DFT results

crystal & space group & case & functional & result & experiment \\
\hline
ZnYSbS & R-3m, no. 166 & - & r²SCAN+D3(BJ) & density ρ 5.297 g/cm3; average nearest-neighbor distance 2.678 Å; cell length a 4.418 Å; c 34.28 Å; Sb-site bond length averaged over the 4 nearest neighbours 2.709 Å & - \\
CdPSeS₂ & C2/m, no. 12 & - & HSE06+D3 & density ρ 3.994 g/cm3; average nearest-neighbor distance 2.193 Å; cell length a 6.392 Å; unit-cell edge length b 10.85 Å; c 7.177 Å; cell angle beta (conventional cell) 106.7 degrees & - \\
Mg₆TeS₅ & Cm, no. 8 & - & DFT-r2SCAN & density ρ 2.473 g/cm3; average nearest-neighbor distance 2.474 Å; cell length a 7.083 Å; unit-cell edge length b 12.30 Å; c 7.078 Å; cell angle beta (conventional cell) 109.2 degrees & - \\
ordered CaAl₃.₅Ga₀.₅O₇ & P1, no. 1 & - & DFT-r2SCAN & density ρ 3.101 g/cm3; average nearest-neighbor distance 1.798 Å; cell length a 5.467 Å; unit-cell edge length b 7.814 Å; c 7.861 Å; average distance from Ga to its 4 nearest neighbors 1.845 Å & - \\
WVCN & R-3m, no. 166 & - & DFT-PBEsol & density ρ 11.39 g/cm3; average nearest-neighbor distance 2.077 Å; cell length a 2.985 Å; c 29.57 Å; W-site bond length averaged over the 6 nearest neighbours 2.169 Å & - \\
Ti2Ta3 & R-3m & - & DFT-r2SCAN & density ρ 12.03 g/cm3; average nearest-neighbor distance 2.812 Å; cell length a 4.621 Å; c 14.30 Å; Ta-site bond length averaged over the 8 nearest neighbours 2.841 Å & - \\
TaZrAl & Cmme, no. 67 & - & DFT-PBEsol & density ρ 8.914 g/cm3; average nearest-neighbor distance 2.787 Å; cell length a 3.581 Å; unit-cell edge length b 4.683 Å; c 13.29 Å; Al-site bond length averaged over the 14 nearest neighbours 3.054 Å & - \\
Al₃SeS & P2/m, no. 10 & - & DFT-r2SCAN & density ρ 3.117 g/cm3; average nearest-neighbor distance 2.496 Å; cell length a 6.132 Å; unit-cell edge length b 3.462 Å; c 9.637 Å; cell angle beta (conventional cell) 90.55 degrees & - \\
LaRu2Ga2C & P4/mmm & - & DFT-r2SCAN & density ρ 8.481 g/cm3; average nearest-neighbor distance 2.361 Å; cell length a 4.117 Å; c 5.688 Å; Ga-site bond length averaged over the 5 nearest neighbours 2.580 Å & - \\
SnZnCs₂ & Cmcm, no. 63 & - & DFT-HSE06 & density ρ 4.145 g/cm3; average nearest-neighbor distance 3.266 Å; cell length a 12.13 Å; unit-cell edge length b 8.408 Å; c 7.069 Å; average distance from Sn to its 2 nearest neighbors 2.609 Å & - \\
PtGdInGe₂ & I-4m2, no. 119 & - & DFT-PBEsol & density ρ 10.29 g/cm3; average nearest-neighbor distance 2.688 Å; cell length a 4.074 Å; c 11.91 Å; In-site bond length averaged over the 8 nearest neighbours 2.780 Å & - \\
Ni₃Si & I4/mmm, no. 139 & - & DFT-r2SCAN & density ρ 8.117 g/cm3; average nearest-neighbor distance 2.429 Å; cell length a 3.548 Å; c 6.637 Å; Si-site bond length averaged over the 12 nearest neighbours 2.455 Å & Ni3Si (cubic, Pm-3m): density = 7.9 g/cm³ \\
HgSr₂F₆ & Immm, no. 71 & - & DFT-r2SCAN & density ρ 5.822 g/cm3; average nearest-neighbor distance 2.443 Å; cell length a 4.045 Å; unit-cell edge length b 5.709 Å; c 12.10 Å; average distance from Sr to its 8 nearest neighbors 2.492 Å & - \\
Ba₄AsCl₅ & Immm, no. 71 & - & DFT-HSE06 & density ρ 3.618 g/cm3; average nearest-neighbor distance 3.137 Å; cell length a 4.812 Å; unit-cell edge length b 8.663 Å; c 17.65 Å; average distance from Cl to its 4 nearest neighbors 3.197 Å & - \\
CuPtLaCa & P3m1, no. 156 & - & DFT-r2SCAN & density ρ 7.215 g/cm3; average nearest-neighbor distance 2.758 Å; cell length a 4.757 Å; c 5.140 Å; Pt-site bond length averaged over the 2 nearest neighbours 2.570 Å & - \\
Y₂B & R-3m, no. 166 & - & DFT-r2SCAN & density ρ 3.912 g/cm3; average nearest-neighbor distance 2.594 Å; cell length a 3.824 Å; c 18.97 Å; B-site bond length averaged over the 6 nearest neighbours 2.594 Å & - \\
LaSrI₅ & C2/c, no. 15 & - & DFT-r2SCAN & density ρ 5.127 g/cm3; average nearest-neighbor distance 3.315 Å; cell length a 6.438 Å; unit-cell edge length b 21.94 Å; c 7.931 Å; cell angle beta (conventional cell) 95.37 degrees & - \\
ordered RbCl₀.₂₅Br₀.₇₅ & Pm-3m, no. 221 & uniaxially strained by -1.2% along [110] & DFT-HSE06 & density ρ 3.126 g/cm3; average nearest-neighbor distance 3.444 Å; minimum distance from Cl to its nearest neighbors 3.444 Å; largest Cl–ligand distance in the first coordination shell 3.455 Å; mean lateral strain ε_lat 0.382 % & - \\
Hf₃GeSn₂ & P3m1, no. 156 & - & DFT-r2SCAN & density ρ 9.361 g/cm3; average nearest-neighbor distance 2.759 Å; cell length a 3.857 Å; c 11.64 Å; Hf-site bond length averaged over the 4 nearest neighbours 2.794 Å & - \\
Fe9SnSi2 & Immm & - & DFT-PBEsol & density ρ 8.282 g/cm3; average nearest-neighbor distance 2.388 Å; cell length a 3.986 Å; unit-cell edge length b 5.706 Å; c 11.94 Å; average distance from Sn to its 8 nearest neighbors 2.538 Å & - \\
GaKO₂ & P6₃/mmc, no. 194 & - & DFT-r2SCAN & density ρ 4.857 g/cm3; average nearest-neighbor distance 2.188 Å; cell length a 3.044 Å; c 12.00 Å; Ga-site bond length averaged over the 6 nearest neighbours 2.038 Å & GaKO2 (Pbca): density = 3.78 g/cm³ \\
HgNa₂Br₃Cl & Cm, no. 8 & - & DFT-r2SCAN & density ρ 4.141 g/cm3; average nearest-neighbor distance 2.717 Å; unit-cell edge length b 4.165 Å; Na-site bond length averaged over the 7 nearest neighbours 3.178 Å & - \\
ordered Ta₀.₂₅Nb₀.₇₅C & I4/mmm, no. 139 & - & DFT-r2SCAN & density ρ 9.397 g/cm3; average nearest-neighbor distance 2.231 Å; cell length a 4.472 Å; c 8.974 Å; average distance from C to its 2 nearest neighbors 2.233 Å & - \\
RuNb₂Ti₂ & R-3m, no. 166 & - & DFT-r2SCAN & density ρ 7.734 g/cm3; average nearest-neighbor distance 2.583 Å; cell length a 4.608 Å; c 13.40 Å; average distance from Ti to its 4 nearest neighbors 2.677 Å; average distance from Nb to its 4 nearest neighbors 2.773 Å & - \\